compound & symmetry & case & functional & result \\
\hline
HgGa4As4S & R3m, No. 160 & - & DFT (r2SCAN) & electron effective mass m* 0.05 mₑ \\
Ta2GeSi3 & Cm, No. 8 & - & MACE-MPA-0 (machine-learned potential) & Hill shear modulus 107.9 GPa; polycrystalline Young's modulus (Hill) 266.1 GPa; polycrystalline Poisson's ratio ν (Hill average) 0.233; polycrystalline P-wave velocity 5.694 km/s; isotropic aggregate VS 3.361 km/s; Debye characteristic temperature from elastic data 449.3 K \\
MgSc2Pt2 & Immm, No. 71 & - & PET-OMat-S (machine-learned potential) & Hill shear modulus 34.32 GPa; polycrystalline Young's modulus (Hill) 93.22 GPa; polycrystalline Poisson's ratio ν (Hill average) 0.358; polycrystalline P-wave velocity 4.208 km/s; isotropic aggregate VS 1.979 km/s; Debye characteristic temperature from elastic data 248.0 K \\
TiNiIn & P-62m, No. 189 & - & DFT (r2SCAN) & volume per atom 15.8 A^3/atom \\
BaAgZn2Ga & Imm2, No. 44 & under 2 GPa pressure & vdW-DF3-opt1 & calculated VBM–CBM gap 0.00 eV \\
Rh2PtCu2Al3 & Cmm2, No. 35 & - & vdW-DF3-opt2 & volume per atom 13.5 A^3/atom \\
ScOBr & Imma & - & r²SCAN+D3(BJ) & formation energy -3.02 eV/atom \\
NaBiHf2O6 & Imm2 & - & hybrid DFT (HSE06) & calculated min. direct gap 4.600 eV \\
MgHgS2 & R3m & - & TASK & electron effective mass m* 0.21 mₑ \\
Hf2CSe & P63/mmc & - & DFT-PBEsol & formation energy -1.25 eV/atom \\
LaAu2Zn2 & I4/mmm & - & DFT-PBEsol & density of states within about 0.2 eV of the Fermi energy 0.584 states/eV per atom \\
SrAs3 & C2/m, No. 12 & - & DFT-PBEsol & volume per atom 24.2 A^3/atom \\
Zn2Al2Se3Te2 & P-3m1, No. 164 & - & rVV10 & electron effective mass m* 0.29 mₑ \\
VTi3C4 & Cmmm, No. 65 & - & DFT (r2SCAN) & ρ 5.145 g/cm^3; mean distance to the closest neighbouring atom 2.124 angstrom; lattice constant a 6.056 angstrom; lattice constant b 8.548 angstrom; unit cell dimension c 3.025 angstrom; average nearest-neighbor distance at the 6-coordinate V site 2.111 angstrom \\
Al2AsSb & P-4m2, No. 115 & biaxial ε∥ = +2.4%, (001) plane & rSCAN & volume per atom 26.7 A^3/atom \\
YFeO3 & R-3c, No. 167 & lattice fixed to that of LaFeO3 & hybrid DFT (HSE06) & net magnetization 1.00 μ_B/atom \\